Crystal	Symmetry	Case	Functional	Remark	Result
Ru	Fm-3m	Se on Ru's site at the coherent twin boundary on (111)	PBEsol on r2SCAN geometries	not checked against measurements; the reference site may not be converged	segregation energy at the site closest to the fault plane (negative = bound) 0.258 eV; minimum segregation energy among sites near the fault, negative if attractive -0.015 eV
cubic Al3Sc	Pm-3m, no. 221	iron on the aluminum sublattice at an SISF on (111), displacement vector 1/3[-1-12]	PBEsol on r2SCAN geometries	not checked against measurements	segregation energy at the site closest to the fault plane (negative = bound) -0.217 eV
substitutional B at a site 2.5 Å below the Cu(110) surface	-	-	RPBE on rescaled rev-vdW-DF2 geometries	the same calculation in rev-vdW-DF2 missed its lab check on pure metals; reference state: a whole plane shifted sideways, so it may depend on the slab's size	ΔE_seg (this site minus the equivalent site at 3.7 Å depth) -0.09 eV
substitutional Sb on the Rh site 0.8 Å below the Si-terminated (011) surface of MnP-type RhSi	-	b < a < c setting, Sb relaxes off-site	BEEF-vdW on rescaled rev-vdW-DF2 geometries	the same calculation in rev-vdW-DF2 missed its lab check on pure metals; reference state: a whole plane shifted sideways, so it may depend on the slab's size; reference state: metastable, as a structure with a displaced host atom lies lower	ΔE_seg (this site minus the equivalent site at 3.3 Å depth) -1.88 eV
Al/Ir-terminated IrAl(110) with one Al atom 2.2 Å below the surface replaced by O	-	O does not stay on-site when relaxed	r2SCAN+rVV10 on rescaled rev-vdW-DF2 geometries	the same calculation in rev-vdW-DF2 missed its lab check on pure metals; metastable, as the impurity lies over 1 eV lower away from the site; reference state: a whole plane shifted sideways, so it may depend on the slab's size	ΔE_seg (this site minus the equivalent site at 4.4 Å depth) 0.39 eV
cubic Ir	Fm-3m, no. 225	bismuth on the iridium sublattice at the γus configuration for (111) slip by 1/6[11-2]	r²SCAN	not checked against measurements	segregation energy at the site closest to the fault plane (negative = bound) -0.549 eV; Δγ per 1% of sites (dilute random solution estimate) -31.2 mJ/m²
hexagonal Zr	P63/mmc, no. 194	Al substituting for Zr at the I2 intrinsic stacking fault on (0001)	RPBE on r2SCAN geometries	not checked against measurements	segregation energy at the site closest to the fault plane (negative = bound) -0.193 eV
hexagonal AlN	P63mc, no. 186	Li_i at the I2 fault lying in the (0001) plane, q = +1	r²SCAN	not checked against measurements	minimum segregation energy over sites in the planar fault, for the side of the polar fault on which the defect has the lower energy, negative if bound to the fault -0.235 eV
cubic Pt	Fm-3m, no. 225	selenium replacing platinum at the intrinsic stacking fault on the (111) plane	PBEsol on r2SCAN geometries	not checked against measurements; a lower structure may be missing; may be too low, as whole planes slid	segregation energy at the site closest to the fault plane (negative = bound) -0.503 eV
cubic GaSb	F-43m, no. 216	carbon replacing gallium at the intrinsic stacking fault on the (111) plane, q = +1	HSE06 on r2SCAN geometries	not checked against measurements	dopant segregation energy at the site closest to the fault plane, taken from the side of the polar fault with the lower dopant energy, negative values meaning segregation is favored 0.001 eV; minimum segregation energy over sites near the planar fault, for the side of the polar fault on which the defect has the lower energy, negative if bound to the fault -0.009 eV
cubic GaP	F-43m, no. 216	arsenic replacing phosphorus at the intrinsic stacking fault on the (111) plane, q = 0	PBEsol on rescaled r2SCAN geometries (VASP)	not checked against measurements	segregation energy at the site closest to the fault plane (negative = bound) -0.008 eV
ZnSe	F-43m	Mn on Zn's site at the intrinsic stacking fault on (111), charge 0	HSE06 on r2SCAN geometries	not checked against measurements	segregation energy at the site closest to the fault plane (negative = bound) -0.018 eV
Nb	Im-3m	S on Nb's site at the coherent twin boundary on (112), after sliding sideways from the ideal structure	r²SCAN	not checked against measurements; a lower structure may be missing	segregation energy at the site closest to the fault plane (negative = bound) -0.216 eV; minimum segregation energy among sites near the fault, negative if attractive -0.349 eV
Ni/Si-terminated NiSi(111) with one Ni atom 0.5 Å below the surface replaced by Sn	-	unit cell with b < a < c	r2SCAN+rVV10 on rescaled rev-vdW-DF2 geometries	the same calculation in rev-vdW-DF2 missed its lab check on pure metals; a host atom moved far off its site; reference state: metastable, as a structure with a displaced host atom lies over 1 eV lower	ΔE_seg (this site minus the equivalent site at 4.0 Å depth) -3.37 eV
cubic Ag	Fm-3m, no. 225	cobalt on the silver sublattice at the γus configuration for (111) slip by 1/6[11-2]	r²SCAN	not checked against measurements	segregation energy at the site closest to the fault plane (negative = bound) 0.042 eV; minimum segregation energy among sites near the fault, negative if attractive 0.001 eV; Δγ per 1% of sites (dilute random solution estimate) 1.4 mJ/m²
cubic InP	F-43m, no. 216	O_P at the (110) APB, translated along the interface relative to the ideal geometry, total charge +1	PBEsol on r2SCAN geometries	not checked against measurements; the reference site may not be converged	segregation energy at the site closest to the fault plane (negative = bound) 0.276 eV; minimum segregation energy among sites near the fault, negative if attractive -0.262 eV
cubic Au	Fm-3m, no. 225	magnesium replacing gold at the intrinsic stacking fault on the (111) plane	PBEsol on rescaled r2SCAN geometries (VASP)	not checked against measurements	segregation energy at the site closest to the fault plane (negative = bound) -0.023 eV
cubic Ta	Im-3m, no. 229	interstitial carbon at a coherent (112) twin boundary, after a lateral shift from the ideal structure	RPBE on r2SCAN geometries	not checked against measurements; may be too low, as whole planes slid; may not be converged with the cell's size	defect–fault interaction energy at the energetically preferred fault site, negative if attractive -0.546 eV
hexagonal SiC	P63mc, no. 186	boron occupying the carbon site at a single Shockley fault with (3,1) stacking on the (0001) plane, 4H stacking, Zhdanov indices ordered towards the Si face, total charge -1 e	PBEsol on rescaled r2SCAN geometries (VASP)	not checked against measurements; uncertain by about 0.005 eV from the potential step across the fault	energy change on moving the guest from a bulk cubic site on its lower-energy side of the polar fault to the site nearest the fault plane (negative if bound) -0.049 eV
cubic InAs	F-43m, no. 216	Tl_In at the (110) APB, translated along the interface relative to the ideal geometry, total charge 0	HSE06 on r2SCAN geometries	not checked against measurements	segregation energy at the site closest to the fault plane (negative = bound) -0.243 eV
one O atom filling a single Ni vacancy 1.4 Å beneath the Al-terminated (100) facet of NiAl	-	O does not stay on-site when relaxed	BEEF-vdW on rescaled rev-vdW-DF2 geometries	the same calculation in rev-vdW-DF2 missed its lab check on pure metals	ΔE_seg (this site minus the equivalent site at 4.3 Å depth) -2.26 eV
cubic Rh	Fm-3m, no. 225	Bi solute atom at an Rh lattice site, coherent TB on (111),	PBEsol on r2SCAN geometries	not checked against measurements	segregation energy at the site closest to the fault plane (negative = bound) -0.037 eV; minimum segregation energy among sites near the fault, negative if attractive -0.042 eV
O in place of one Co atom 3.0 Å below the Co/Si-terminated CoSi(100) surface	-	O relaxes off the site	r2SCAN+rVV10 on rescaled rev-vdW-DF2 geometries	the same calculation in rev-vdW-DF2 missed its lab check on pure metals; the slab may have a lower magnetic state; run without spin, though it may be magnetic	ΔE_seg (this site minus the equivalent site at 4.3 Å depth) -0.45 eV
cubic ZnTe	F-43m, no. 216	Br solute atom at an Te lattice site, coherent TB on (111),, rotational twin, charge state +1	HSE06 on r2SCAN geometries	not checked against measurements	dopant segregation energy at the site closest to the fault plane, taken from the side of the polar fault with the lower dopant energy, negative values meaning segregation is favored -0.008 eV
hexagonal InN	P63mc, no. 186	Bi_N at the (0001) I1 stacking fault, q = 0	r²SCAN	not checked against measurements	segregation energy at the site closest to the fault plane (negative = bound) -0.115 eV; Δγ per 1% of sites (dilute random solution estimate) -1.0 mJ/m²
Br in place of one Nb atom 3.3 Å below the Si-terminated NbSi2(10-12) surface	-	Br relaxes off the site	RPBE on rescaled rev-vdW-DF2 geometries	the same calculation in rev-vdW-DF2 missed its lab check on pure metals; a host atom moved far off its site; metastable, as a structure with a displaced host atom lies over 1 eV lower; reference state: a host atom moved far off its site	ΔE_seg (this site minus the equivalent site at 4.1 Å depth) -0.39 eV
AlAs	F-43m	Se on As's site at the intrinsic stacking fault on (111), charge +1	HSE06 on r2SCAN geometries	not checked against measurements	dopant segregation energy at the site closest to the fault plane, taken from the side of the polar fault with the lower dopant energy, negative values meaning segregation is favored 0.026 eV; minimum segregation energy over sites near the planar fault, for the side of the polar fault on which the defect has the lower energy, negative if bound to the fault 0.001 eV
tetragonal WSi2	I4/mmm, no. 139	Se substituting for Si at the (110) stacking fault, displacement vector 1/4[1-11]	RPBE on r2SCAN geometries	not checked against measurements	segregation energy at the site closest to the fault plane (negative = bound) 0.408 eV; minimum segregation energy among sites near the fault, negative if attractive 0.045 eV
Ge	Fd-3m	interstitial He at the coherent twin boundary on (111), charge 0	HSE06 on r2SCAN geometries (VASP)	not checked against measurements	defect–fault interaction energy at the energetically preferred fault site, negative if attractive -0.274 eV
Cl in place of one Ti atom in the top plane of the Si/Ti-terminated C54-TiSi2(131) surface	-	shortest axis a, longest axis c, chlorine relaxes out of the lattice site	BEEF-vdW on rescaled rev-vdW-DF2 geometries	the same calculation in rev-vdW-DF2 missed its lab check on pure metals; metastable, as the impurity lies lower away from the site; reference state: a host atom moved far off its site; reference state: metastable, as a structure with a displaced host atom lies lower	ΔE_seg (this site minus the equivalent site at 4.6 Å depth) -4.81 eV
cubic GaAs	F-43m, no. 216	germanium at a substitutional gallium site at the extrinsic stacking fault on the (111) plane, q = +1	r2SCAN (VASP)	not checked against measurements; uncertain by about 0.005 eV from the potential step across the fault	dopant segregation energy at the site closest to the fault plane, taken from the side of the polar fault with the lower dopant energy, negative values meaning segregation is favored -0.004 eV; minimum segregation energy over sites near the planar fault, for the side of the polar fault on which the defect has the lower energy, negative if bound to the fault -0.006 eV
RhAl	Pm-3m	Mg on Al's site at the antiphase boundary on (110), with a shift of 1/2[1-11], after sliding sideways from the ideal structure	RPBE on r2SCAN geometries	not checked against measurements	segregation energy at the site closest to the fault plane (negative = bound) 0.395 eV; minimum segregation energy among sites near the fault, negative if attractive 0.184 eV